First-principles data

1. reaction Hf(CH3NCH2)(N(CH3)2)* → Hf(N(CH3)2)* + CH3NCH2* on Si-terminated HfSi(210) (axes b < c < a): harmonic transition-state theory on RPBE//rev-vdW-DF2 log10 of the rate constant of the forward reaction in s⁻¹ at 200 °C -3.0, log10 of the rate constant of the forward reaction in s⁻¹ at 300 °C -0.3, log10 of the rate constant of the forward reaction in s⁻¹ at 400 °C 1.7, common logarithm of the rate constant of the back reaction in s⁻¹ per site, at 300 °C and unit coverages 13.1
2. otherwise hydrogen-covered germanium (001)-(2×1) surface with a silicon top layer, reaction Cl* + H* → HCl(g) (recombinative desorption) with one atom from each of two neighbouring top atoms that aren't dimerised (SiH-Cl and SiH-H), periodic surface cell, 2.56 nm²: rev-vdW-DF2//r2SCAN+rVV10 (remark: not checked against measurements) reaction energy to the separated products 0.95 eV, pre-desorption reaction energy (to adsorbed products) 0.83 eV, E_des of the gaseous product 0.12 eV
3. Si in Fd-3m, ordered alloy formed by replacing 1 out of every 16 Si atoms with Ti, neutral Si15Ti supercell, space group F-43m, (111)[11-2] shear, all other stress components relaxed: RPBE (remark: not checked against measurements; the functionals may not fail in the same way; earlier instabilities weren't tested) ideal shear strength (ISS) taken as the first peak in true stress 5.20 GPa, engineering shear strain γ_m corresponding to the stress maximum 19.2 %, Δτ_ideal/τ_ideal(pure host) -33.3 %
4. SiMe3(NHSiMe3) adsorbed on bare TiN(100), coverage 0.86 per nm², intact: r2SCAN+rVV10 Bader net charge on the adsorbed molecule or its fragments -0.10 e, ΔΦ -0.38 eV
5. amorphous oxide with a metal composition of In:Ga:Zn = 2:3:1, In atom (bonded to 6 O; to 5 O without the defect; 2.76 Å from the defect) at interstitial H (charge -1; as a hydroxyl; nearest metals Zn at 2.5 Å, Ga at 2.6 Å, In at 2.8 Å, In at 2.9 Å and In at 3.0 Å): LAK on r2SCAN geometries (remark: such values missed their lab check, which had only other elements; a learned potential made the glass; metals trap two of the electrons, and in HSE06 such forms are almost never as stable as charge +1; includes a lasting rearrangement of the glass) ¹¹⁵In quadrupolar coupling constant C_Q -111 MHz
6. wurtzite Al0.67Sc0.33N with 8.33% B on the cation sublattice, (0001) film, biaxial strain ε = +1%, one quasi-random cation arrangement in an Al28Sc16B4N48 cell: DFT (LDA) (remark: the same calculation in r2SCAN+rVV10 missed its lab check) ε_∞ perpendicular to c 5.57, ε∞ (E ∥ c) 5.92
7. Pca2₁ ZrO2 with 3.12% Mg on cation sites, compensated by vacancies on 1.56% of O sites, on a (111) polar-phase template at -3% epitaxial strain, in its own energetically favored orientation, one Zr31MgO63 quasirandom configuration: HSE06 on r2SCAN+rVV10 geometries (remark: not checked against measurements) computed band gap (counting any defect levels) 5.2 eV
8. amorphous In-Ga oxide (In:Ga = 1:5), Ga atom (bonded to 4 O; to 5 O without the defect; 3.42 Å from the defect) at an O vacancy holding one H (charge +1; as H on metal; the missing O was bonded to 1 In and 3 Ga; nearest metals Ga at 2.0 Å, In at 2.3 Å, Ga at 2.4 Å, Ga at 2.9 Å and In at 3.6 Å): DFT-r2SCAN (remark: such values missed their lab check; a learned potential made the glass) C_Q (e²qQ/h) of ⁷¹Ga -26.9 MHz, electric field gradient asymmetry parameter 0.29